DFT results

Pd13Pt2 (P-1, no. 2), neutral palladium vacancy (site 6 of 7), 30-atom simulation cell, Pd-rich chemical potentials by LDA (remark: doubtful: it includes the strain energy of another functional's geometry) => formation energy 1.94 eV